DFT results

crystal	space group	case	functional	result
CaLa₄Te₅	I4/m	neutral Te self-interstitial, 30-atom supercell	r2SCAN	density of states within about 0.4 eV of the Fermi energy 0.523 states/eV per atom
Ta₃Sn	P4/mmm	neutral antisite Sn on the Ta sublattice (site 1 of 2), 32-atom supercell	LDA	density of states within about 0.4 eV of the Fermi energy 0.694 states/eV per atom
Ru₉Ir₅	P3m1	Co replacing Ru (site 4 of 9), 3.7% Co doping	r2SCAN+rVV10	density of states within about 0.4 eV of the Fermi energy 0.861 states/eV per atom; spin polarization near EF -0.81 %; highest spin moment of any atom 1.804 Bohr magnetons
Y5Ga3	C2/m	-	LDA	density of states within about 0.4 eV of the Fermi energy 1.013 states/eV per atom